{"compound": "InS", "system": "sheet", "method": "PW91", "conduction-band effective mass [m₀]": 0.43}
{"compound": "CeSnO4 (cerium tin oxide)", "space_group": "C2/c", "method": "PBEsol", "remark": "doubtful", "conduction-band effective mass [m₀]": 7.78}
{"compound": "Rb3CsH2Br2", "space_group": "I4/mmm", "method": "PBE", "conduction-band effective mass [m₀]": 0.55}
{"compound": "ordered WS0.5Se1.5", "system": "2D slab, uniaxial strain ε_yy = +3%, y in-plane and ⊥ shortest lattice vector", "method": "PBE", "conduction-band effective mass [m₀]": 0.33}
{"compound": "Hf3GeSi2N8", "space_group": "Pm", "method": "PBEsol", "conduction-band effective mass [m₀]": 0.43}
{"compound": "Hg3S2Te", "space_group": "C2", "system": "ordering with P1 symmetry, 13% of pairs unlike", "method": "PBE+D3(BJ)", "conduction-band effective mass [m₀]": 0.52}
{"compound": "InAl2GaSe6 (indium aluminum gallium selenide)", "system": "2D slab, biaxially strained in plane by +3.6%", "method": "PBE", "conduction-band effective mass [m₀]": 0.20}
{"compound": "Ge3Sn2SiN8", "space_group": "Pm", "system": "uniaxial strain ε = +3% along [100]", "method": "PBEsol+D3(BJ)", "conduction-band effective mass [m₀]": 0.23}